1. alpha-quartz germanium dioxide (P3121), O-site F (FO): hybrid DFT (HSE06) (remark: this method missed its lab check) highest stable charge state 1 e, lowest stable defect charge state -1 e
2. homogeneous gas-phase silylation step TiCl4 + SiHCl3 → Ti(SiCl3)Cl3 + HCl: ωB97X-D3(BJ) ΔS‡(298 K, 1 bar) relative to separated reactants on the singlet surface -149.8 J/(mol K), ZPE contribution to ΔH‡ relative to the separated reactants on the singlet surface -6.6 kJ/mol
3. short-circuited Mo(110)/Hf0.5Zr0.5O2(001)/Mo(110) capacitor with a polar Pca2_1 film, single-domain ordered alloy film of 8 cation planes, atomically sharp contacts to bcc molybdenum strained to match it, P with respect to cubic fluorite, 1/2 additional nitrogen per outermost cation at the upper contact, polarized toward the lower contact: r2SCAN+rVV10 (remark: not checked against measurements) out-of-plane electric field Ez inside the film (negative if antiparallel to P) 0.0 MV/cm
4. zinc sulfide (F-43m), coherent (111) twin boundary, rotation twin, with 10×10²⁰ mobile holes per cubic centimetre: PBEsol on r2SCAN geometries (remark: not checked against measurements) fault energy per unit area 7.0 mJ/m²
5. BN (F-43m), Cu on B's site, charge -2, no free-carrier scattering: HSE06 (partly with r2SCAN force constants) + T-matrix and Boltzmann transport (remark: the same calculation in r2SCAN missed its lab check on dopants that give free carriers; the defect's scattering is probably a little low; from a small supercell, whose images affect the defect strongly) critical defect concentration for a 10% drop in κL at 300 K 3.3e+18 per cm³, critical defect concentration for a 50% drop in κL at 300 K 5.8e+19 per cm³
6. EtSH adsorbed on bare rutile TiO2(110), not dissociated, surface concentration 0.87E14 cm-2: r2SCAN+rVV10 slab deformation energy 0.20 eV, adsorbate deformation energy 0.08 eV, adsorbate-surface interaction energy E_int at the adsorbed geometry -1.49 eV, change in nonlocal dispersion energy on adsorption -0.37 eV
7. the reaction SiI4* → SiI3* + I* on Si-terminated tetragonal MoSi2(112) precovered with 7.3 Si per nm², 1.24 nm² cell: harmonic transition-state theory on optB88-vdW//rev-vdW-DF2 (remark: the same calculation in rev-vdW-DF2 missed its lab check on clean surfaces' barriers; the search may have missed a lower arrangement of the layer) 200 °C forward rate constant, log10(k/s⁻¹) 9.3, 300 °C forward rate constant, log10(k/s⁻¹) 10.0, 400 °C forward rate constant, log10(k/s⁻¹) 10.4, log10 of the fraction of gas-phase collisions with the surface that lead to reaction at 300 °C 0.0
8. dissociative electron ionisation of an isolated C2H3 molecule giving neutral CH2C, H⁺ and 2 outgoing electrons, parent molecule: vinyl radical: PBE0-D3(BJ)//ωB97X-D3(BJ) (remark: not checked against measurements) thermochemical threshold at 0 K 17.17 eV
9. gas-phase dissociative ionization e⁻ + SiH2(OSiMe3) → SiH(OSiMe3)⁺ + H + 2 e⁻: ωB97M-V//ωB97X-D3(BJ) (remark: not checked against measurements) thermochemical threshold at 0 K 10.25 eV
10. one In atom on free-standing monolayer 1H-MoS2 with O in place of one S of the upper face: HSE06+rVV10 on r2SCAN+rVV10 geometries (remark: the same calculation in r2SCAN+rVV10 missed its lab check) binding strength at the deepest site, measured from the isolated atom (positive if bound) 1.94 eV, relative energy of the permeation transition state (reference: isolated atom) 4.24 eV, ΔE at the most stable site, relative to an adatom on the defect-free sheet -0.45 eV, ΔETS for passing through the sheet (ref. adatom on pristine sheet) 5.73 eV
11. the second intermediate in the aqueous cleavage of the Ga-As bond of GaCl2(H2O)-AsH2 (a cluster model of GaAs) by HBr, 3 further explicit waters, etchant at 1 mol/L, its parts already together, a path on which the metal first binds the new group; at this point: with the bond whole and a new group other than water on the metal: B3LYP-D4/C-PCM internuclear distance of the scissile Ga–As bond to the leaving group 2.470 Å, new-bond length d(Ga–Br) 2.365 Å, angle θ between the newly formed bond and the bond to the leaving group (LG) 111 deg
12. amorphous In-Ga-Zn-O (In:Ga:Zn = 2:2:1), Ga atom (bonded to 5 O; 3.43 Å from the defect) at interstitial H (charge -1; as H on metal; nearest metals Zn at 1.6 Å, In at 2.3 Å, In at 2.6 Å, Ga at 3.4 Å and In at 3.6 Å): DFT (r2SCAN) (remark: such values missed their lab check; a learned potential made the glass; usually not the lowest form at this charge) C_Q(⁷¹Ga) 19.7 MHz, quadrupolar asymmetry parameter ηQ 0.65